crystal; space group; case; functional; V/N [A^3/atom]
SnCdSb2; R3m; under uniaxial strain of +0.75% in the [1-100] direction; MACE-MPA-0 (machine-learned potential); 36.0